formula & case & theory & remark & isotropic ⁶⁷Zn hyperfine coupling [MHz] & principal ⁶⁷Zn hyperfine value (smallest in size) [MHz] & principal ⁶⁷Zn hyperfine value (middle in size) [MHz] & principal ⁶⁷Zn hyperfine value (largest in size) [MHz] \\
\hline
InGaZnO4 quenched into the amorphous state at 3 K ps⁻¹ & Zn atom (neighbours O at 1.95, 1.95, 1.96 and 2.00 Å; nearest metal In at 3.00 Å; 4.76 Å from the defect) at an O vacancy (charge +1; the missing O was bonded to 2 Ga and 1 Zn; nearest metals Ga at 1.8 Å, Zn at 2.0 Å, Ga at 2.6 Å, Ga at 3.0 Å and Zn at 3.5 Å) & r2SCAN & not checked against measurements; a learned potential made the glass; the isotropic part lacks core polarization; this form is never the stable one in HSE06 & 12.5 & 11.4 & 11.9 & 14.4 \\
Ga-Zn-O in the amorphous phase (Ga:Zn at. ratio 1:5) & Zn atom (neighbours O at 1.88, 1.94 and 2.21 Å; nearest metal Zn at 2.80 Å; 1.83 Å from the defect) at an O vacancy (charge +1; the missing O was bonded to 1 Ga and 2 Zn; nearest metals Ga at 1.8 Å, Zn at 1.8 Å, Zn at 1.8 Å, Zn at 3.1 Å and Zn at 3.4 Å) & HSE06 on r²SCAN geometries & not checked against measurements; a learned potential made the glass; the isotropic part lacks core polarization; this form is never the stable one in HSE06 & 100 & 92.0 & 94.0 & 114 \\
In-Zn-O in the amorphous phase (In:Zn at. ratio 1:2) & Zn atom (neighbours O at 2.00, 2.02, 2.16, 2.25 and 2.25 Å; H at 1.77 Å; nearest metal Zn at 2.88 Å; 1.77 Å from the defect) at an O vacancy holding two H (charge +1; as two H on metals; the missing O was bonded to 2 In and 2 Zn; nearest metals Zn at 1.9 Å, In at 2.1 Å, In at 2.3 Å, Zn at 3.0 Å and Zn at 3.4 Å) & LAK on r²SCAN geometries & a learned potential made the glass; the isotropic part lacks core polarization; this form is never the stable one in HSE06 & -20.5 & -4.8 & -22.9 & -33.8 \\
Ga-Zn-O in the amorphous phase (Ga:Zn at. ratio 2:1) & Zn atom (neighbours O at 1.92, 1.95 and 2.03 Å; nearest metal Zn at 2.98 Å; 1.91 Å from the defect) at an O vacancy (charge +1; the missing O was bonded to 2 Ga and 1 Zn; nearest metals Zn at 1.9 Å, Ga at 1.9 Å, Ga at 2.5 Å, Ga at 3.1 Å and Ga at 3.2 Å) & LAK on r²SCAN geometries & not checked against measurements; a learned potential made the glass; the isotropic part lacks core polarization; this form is never the stable one in HSE06 & 117 & 108 & 112 & 130 \\
amorphous mixed oxide of indium, gallium and zinc in the atomic proportions 5:1:6 & Zn atom (neighbours O at 1.90, 1.93 and 1.99 Å; H at 1.72 Å; nearest metal Zn at 3.17 Å; 1.72 Å from the defect) at interstitial H (charge 0; as H on metal; nearest metals Zn at 1.7 Å, Zn at 1.8 Å, Ga at 2.9 Å, In at 3.0 Å and Zn at 3.1 Å) & HSE06 on r²SCAN geometries & a learned potential made the glass; the structure isn't a minimum in HSE06; the isotropic part lacks core polarization; this form is never the stable one in HSE06 & -52.4 & -33.4 & -54.9 & -68.8 \\
Ga-Zn-O in the amorphous phase (Ga:Zn at. ratio 1:1) & Zn atom (neighbours O at 1.91, 1.99 and 2.06 Å; nearest metal Zn at 2.87 Å; 1.91 Å from the defect) at an O vacancy (charge +1; the missing O was bonded to 4 Zn; nearest metals Zn at 1.9 Å, Zn at 1.9 Å, Zn at 2.1 Å, Zn at 2.8 Å and Ga at 3.3 Å) & LAK on r²SCAN geometries & not checked against measurements; a learned potential made the glass; the isotropic part lacks core polarization; this form is never the stable one in HSE06 & 177 & 168 & 173 & 191 \\